First-principles data

compound	space group	functional	volume per atom [Å^3/atom]
Cd$_{3}$S$_{2}$Se	C2/c	rev-vdW-DF2	21.8
AgGaGeSe$_{4}$	I-4	r²SCAN+D3(BJ)	24.8